compound	case	theory	remark	result
bare TiO<sub>2</sub>(101) in the anatase structure	reaction Zr(NMe2)4 → Zr(NMe2)3* + NMe2* (dissociative adsorption), slab area 1.16 nm² per cell	r2SCAN+rVV10	charges from the smooth valence density	combined Bader charge of the gas-phase-derived atoms in the adsorbed product state 0.48 e
InP(110) (clean surface)	etch step *PH + HCl(g) → Cl (on 1 In) + *PH-H (HCl splitting its H-Cl bond; once the site has reacted with 1 HCl), supercell cross-section 1.47 nm²	r2SCAN+rVV10	charges from the smooth valence density	net Bader charge on the atoms originating from the gas at the transition state -0.30 e; total QTAIM charge of the gas-derived atoms with the reaction products adsorbed -1.02 e
β-Si3N4(0001) with 6.0 F and 6.0 NH per nm²	etch step (*N)2(*NH)SiF + COF2(g) → (*N)2SiF2 + *NH(COF) (COF2 breaking the Si-N back bond (to *NH)), 1.50 nm² cell	r2SCAN+rVV10	charges from the smooth valence density	net Bader charge on the atoms originating from the gas at the transition state -0.42 e; total QTAIM charge of the gas-derived atoms with the reaction products adsorbed -0.50 e
bare bixbyite In2O3(111)	etch step Cl2(g) → Cl (on 1 In and 1 O) + Cl (on 2 In), with the surface's In-O parted (Cl2 breaking its Cl-Cl bond), 1.78 nm² cell	r2SCAN+rVV10	charges from the smooth valence density	net Bader charge on the atoms originating from the gas at the transition state -0.37 e; total QTAIM charge of the gas-derived atoms with the reaction products adsorbed -0.51 e
Al<sub>2</sub>O<sub>3</sub> (amorphous, clean surface)	etch step Cl2(g) → Cl (on 1 Al) + Cl (on 1 O), with the surface's Al-O formed (Cl2 breaking its Cl-Cl bond), supercell cross-section 1.11 nm²	r2SCAN+rVV10	one patch of a glass that a learned potential made; charges from the smooth valence density	net Bader charge on the atoms originating from the gas at the transition state -0.54 e; total QTAIM charge of the gas-derived atoms with the reaction products adsorbed -0.56 e
bare wurtzite ZnO(10-10)	reaction H2 → H* + H* (dissociative adsorption), slab area 1.34 nm² per cell	r2SCAN+rVV10	a product with both H on O may be much lower; charges from the smooth valence density	combined Bader charge of the gas-phase-derived atoms in the adsorbed product state 0.27 e